With ωB97X-D3(BJ), we obtain for the TS of the protolysis RhF6(g) + HN(CH3)2(g) → Rh(N(CH3)2)F5(g) + HF(g) (quartet pathway) a d(Rh–F) of the breaking bond of 2.74 angstrom, a Mayer bond order of the scissile rhodium–fluorine bond of 0.16, a d(H–N) of the breaking bond of 1.58 angstrom, a Mayer bond order of the scissile hydrogen–nitrogen bond of 0.12, a r_Rh–N (forming bond) of 2.76 angstrom and a Mayer bond index for the forming Rh-N bond of 0.19.